DFT results

Compound; Symmetry; System; Method; Result
Ga3AlP4; Amm2; -2% biaxial strain in the (001) plane; GFN1-xTB (tight binding); "strain energy per atom 6.161 meV per atom; mean in-plane stress σ∥ (positive = tensile) -2.283 GPa"
Ti2PtPdSi2; Pmn21; +1.2% uniaxial strain along [001]; PET-OMat-S (machine-learned potential); "strain energy per atom 1.574 meV per atom; uniaxial tensile stress (negative in compression) 2.788 GPa"